Relaxed structures from a DFT study of N on P's site next to O on P's site in InP (F-43m)

They can include metastable forms, forms that only their symmetry keeps from distorting, and reference structures, such as a clean host or a free molecule. Many lattices were held, and may come from another functional. Learned potentials proposed many of the starting structures, and made any amorphous part.

A supercell with the defect (108 In, 1 N, 1 O and 106 P atoms, net moment 1 μB), relaxed in HSE06:
216
Lattice="0 0 17.7201 0 17.7203 0 -17.7203 0 0" pbc="T T T"
In -5.86 0.007 0.047
In -8.867 2.944 0.01
In -2.956 2.956 0.014
In -11.83 5.883 0.016
In -5.909 5.909 0.007
In -0.008 5.859 0.047
In -14.772 8.842 0
In -8.857 8.858 0.005
In -2.944 8.867 0.01
In -17.714 11.838 0.027
In -5.883 11.83 0.016
In -8.842 14.772 0
In -17.715 17.715 0.033
In -11.838 17.714 0.027
In -14.826 2.885 0.109
In -2.885 14.826 0.109
P -10.35 1.468 1.49
P -4.368 1.475 1.541
P -13.315 4.404 1.501
P -7.389 4.426 1.479
P -1.475 4.368 1.541
P -16.251 7.371 1.487
P -10.34 7.37 1.478
P -4.426 7.389 1.479
P -13.28 10.315 1.465
P -7.37 10.339 1.478
P -1.468 10.35 1.49
P -16.222 13.313 1.508
P -10.315 13.28 1.465
P -4.404 13.315 1.501
P -13.313 16.222 1.508
P -7.371 16.251 1.487
P -16.314 1.397 1.644
P -1.397 16.314 1.643
In -14.752 11.79 2.936
In -11.79 14.751 2.937
In -8.858 0 2.961
In -11.872 2.893 2.974
In -5.903 2.956 2.95
In -14.822 5.856 2.97
In -8.87 5.892 2.963
In -2.956 5.903 2.95
In -11.82 8.839 2.959
In -5.892 8.87 2.963
In 0 8.858 2.961
In -8.839 11.82 2.959
In -2.893 11.873 2.974
In -5.856 14.822 2.97
In -2.787 0.197 3.141
In -0.197 2.787 3.141
In -17.518 14.879 3.076
In -14.878 17.518 3.076
O -15.939 15.939 4.179
P -13.377 1.397 4.445
P -7.379 1.478 4.432
N -1.556 1.556 4.416
P -16.319 4.363 4.434
P -10.369 4.398 4.424
P -4.399 4.4 4.427
P -13.318 7.354 4.424
P -7.369 7.369 4.431
P -1.478 7.379 4.432
P -16.24 10.339 4.429
P -10.332 10.332 4.424
P -4.398 10.369 4.424
P -13.276 13.276 4.395
P -7.354 13.318 4.424
P -1.397 13.377 4.445
P -10.339 16.24 4.429
P -4.363 16.32 4.434
In -0.204 0.203 5.606
In -2.829 2.829 5.735
In -14.828 14.828 5.702
In -5.899 0.003 5.915
In -14.806 2.94 5.92
In -8.865 2.949 5.903
In -11.822 5.897 5.904
In -5.883 5.883 5.907
In -0.003 5.899 5.914
In -14.77 8.855 5.903
In -8.853 8.853 5.906
In -2.949 8.865 5.903
In -17.718 11.818 5.906
In -11.811 11.811 5.905
In -5.898 11.822 5.904
In -8.855 14.77 5.903
In -2.94 14.806 5.92
In -11.818 17.718 5.906
P -16.342 1.449 7.298
P -4.376 1.491 7.325
P -1.491 4.375 7.325
P -16.242 13.371 7.298
P -13.371 16.242 7.299
P -1.449 16.342 7.298
P -10.343 1.473 7.382
P -13.304 4.417 7.375
P -7.384 4.426 7.379
P -16.248 7.382 7.384
P -10.343 7.38 7.378
P -4.426 7.384 7.379
P -13.298 10.342 7.377
P -7.38 10.343 7.378
P -1.473 10.343 7.382
P -10.342 13.297 7.377
P -4.417 13.304 7.375
P -7.382 16.248 7.384
In -14.833 0.009 8.794
In -2.95 0.008 8.843
In -5.875 2.949 8.825
In -0.008 2.949 8.843
In -2.949 5.875 8.825
In -14.78 11.865 8.808
In -11.865 14.78 8.808
In -0.009 14.833 8.794
In -8.863 0.002 8.862
In -11.824 2.948 8.858
In -14.772 5.901 8.857
In -8.863 5.903 8.859
In -11.819 8.861 8.858
In -5.903 8.863 8.859
In -0.002 8.863 8.862
In -8.861 11.819 8.858
In -2.948 11.824 8.858
In -5.901 14.771 8.857
P -13.324 1.457 10.299
P -7.368 1.482 10.321
P -1.482 1.482 10.337
P -16.253 4.425 10.331
P -10.344 4.425 10.336
P -4.426 4.426 10.332
P -13.297 7.38 10.335
P -7.384 7.384 10.336
P -1.482 7.368 10.321
P -10.339 10.339 10.333
P -4.425 10.344 10.336
P -16.238 10.366 10.309
P -13.301 13.301 10.323
P -7.38 13.297 10.335
P -1.457 13.324 10.299
P -10.366 16.238 10.309
P -16.254 16.254 10.323
P -4.425 16.252 10.331
In -11.83 0.001 11.799
In -5.906 0.003 11.815
In -0.005 0.005 11.813
In -14.774 2.941 11.802
In -8.86 2.948 11.811
In -2.953 2.953 11.82
In -11.823 5.9 11.818
In -5.904 5.904 11.813
In -0.003 5.906 11.815
In -14.776 8.867 11.803
In -8.862 8.862 11.816
In -2.948 8.86 11.811
In -11.82 11.82 11.804
In -5.9 11.823 11.818
In -0.001 11.83 11.799
In -14.777 14.777 11.805
In -8.867 14.776 11.803
In -2.941 14.774 11.802
P -16.248 1.475 13.295
P -10.348 1.471 13.295
P -4.429 1.475 13.301
P -13.303 4.415 13.292
P -7.384 4.425 13.293
P -1.475 4.429 13.301
P -16.244 7.38 13.3
P -10.34 7.378 13.289
P -4.425 7.384 13.293
P -13.293 10.336 13.284
P -7.378 10.34 13.289
P -1.471 10.348 13.295
P -16.247 13.297 13.291
P -10.336 13.293 13.284
P -4.415 13.303 13.292
P -13.297 16.246 13.291
P -7.38 16.244 13.3
P -1.475 16.248 13.295
In -14.773 -0.001 14.775
In -8.859 0.001 14.784
In -2.947 0.002 14.781
In -11.839 2.939 14.787
In -0.002 2.947 14.781
In -5.909 2.951 14.778
In -14.783 5.876 14.788
In -8.864 5.902 14.771
In -2.951 5.909 14.778
In -11.818 8.854 14.766
In -5.902 8.864 14.771
In -0.001 8.859 14.784
In -14.77 11.81 14.763
In -8.854 11.818 14.766
In -2.939 11.839 14.787
In -11.81 14.77 14.764
In -5.876 14.783 14.788
In 0.001 14.773 14.775
P -10.345 4.419 16.249
P -13.293 7.366 16.244
P -7.383 7.383 16.244
P -10.331 10.331 16.239
P -4.419 10.345 16.249
P -13.282 13.282 16.236
P -7.366 13.293 16.244
P -13.327 1.473 16.287
P -7.364 1.465 16.274
P -1.471 1.471 16.267
P -16.244 4.387 16.293
P -4.43 4.431 16.252
P -1.465 7.364 16.274
P -16.246 10.347 16.261
P -1.473 13.327 16.287
P -16.244 16.244 16.26
P -10.347 16.246 16.261
P -4.387 16.244 16.293
In -11.806 11.806 17.717
In -14.755 14.756 17.715
